Calculated properties

Crystal, Symmetry, Case, measured, Functional, Remark, Result
Ge3Si5, #35, "under uniaxial strain of +1.6% in the [010] direction, other dimensions fixed", -, PBEsol, -, lowest zone-center optical phonon frequency (negative if imaginary) 86.91 cm^-1
ScRuP, P-62m, -, -, PET-OMat-S (machine-learned potential), -, V/N 15.0 Å³ per atom
Sn3GeS8, -, "sheet, +2% uniaxial strain along a shortest lattice vector", -, r2SCAN, -, energy difference ΔE with respect to the unstrained lattice 3.315 meV per atom; uniaxial stress (tension positive) 1.413 N/m
LuOs3B2, #191, biaxially strained by -1.6% in the (10-10) plane, "unstrained LuOs3B2 (CaCu5 type, P6/mmm): band gap 0 eV (a metal, no gap)", PBEsol, -, theoretical electronic band gap 0.00 eV
Bi2AlFeO6, #146, -, -, WC, not the ground state; without LO-TO splitting, ω_max(Γ) 679 cm^-1
FeVN2Cl2, #187, -, -, rev-vdW-DF2, -, unit-cell edge length a 3.172 Å; cell parameter along the c axis 10.54 Å; D_calc 3.720 g/cm^3; avg. NN distance r_NN 2.045 Å; minimum first-shell coordination distance d_min of Fe 2.415 Å; longest Fe–neighbour distance in the first coordination sphere 2.415 Å
WGeSi2O8, #156, -, -, LDA, -, CBM effective mass 1.86 m_e
Ta3NbN4O4, #8, -, -, WC, doubtful, hole conductivity effective mass (directional harmonic mean) 1.174 m_e
LaYGa2O6, #123, -, -, PBE, -, V/N 11.6 Å³ per atom
Sn2Ge2S7Se, #156, P = 2 GPa, -, PBE+D3(BJ), -, unit-cell edge length a 3.539 Å; cell parameter along the c axis 22.28 Å; D_calc 4.715 g/cm^3; avg. NN distance r_NN 2.506 Å; minimum first-shell coordination distance d_min of Sn 2.543 Å; longest Sn–neighbour distance in the first coordination sphere 2.653 Å
IrNiSi, #216, -, -, PBEsol, -, density of states within about 0.2 eV of the Fermi energy 0.813 states/eV per atom; average v_F 3.635 10⁵ m/s
KI (potassium iodide), #194, P = 1 GPa, "KI (NaCl structure, Fm-3m) at ambient pressure: band gap 6.07 eV", GW (G₀W₀@PBE), -, theoretical minimum direct band gap 5.945 eV
TiSiC2, P3m1, -, -, PBEsol, -, theoretical minimum direct band gap 0.840 eV
TiZrTe4, #10, -, -, LDA, doubtful, density of states within about 0.2 eV of the Fermi energy 0.372 states/eV per atom
calcium-ferrite-type NaCr2O4, -, -, -, PBE+U, -, largest single-site spin moment (m_max) 2.880 Bohr magnetons
Hf2N2Se, #164, -, -, HSE06, -, theoretical minimum direct band gap 2.821 eV
ZnSiN2 (zinc silicon nitride), #156, "+3.6% equibiaxial strain in (0001), other strain components zero", -, PBEsol, -, avg. NN distance r_NN 1.812 Å; minimum first-shell coordination distance d_min of N 1.672 Å; longest N–neighbour distance in the first coordination sphere 2.137 Å
BiSbTe3, P21/m, +0.5% biaxial strain in the (001) plane, -, r2SCAN+D4, -, theoretical electronic band gap 0.34 eV
Cd2SSe, P1, -, -, LDA, -, theoretical electronic band gap 0.62 eV
Rb2K3Cl5, #12, -, -, PBE0@PBE, -, theoretical minimum direct band gap 7.415 eV
MnCoNi2, #25, "-4.5% equibiaxial strain in (001), other strain components zero", -, PET-OMat-S (machine-learned potential), -, energy difference ΔE with respect to the unstrained lattice 39.52 meV per atom; avg. in-plane stress (+ = tension) -11.74 GPa
Rb2KNbO8, #121, -, -, PBEsol, doubtful, hole conductivity effective mass (directional harmonic mean) 3.841 m_e
Mg2STe, #123, P = 8 GPa, -, r2SCAN, -, theoretical minimum direct band gap 1.951 eV
BN (boron nitride), #187, biaxially strained by +3% in the (0001) plane, -, LDA, doubtful, hole conductivity effective mass (directional harmonic mean) 0.918 m_e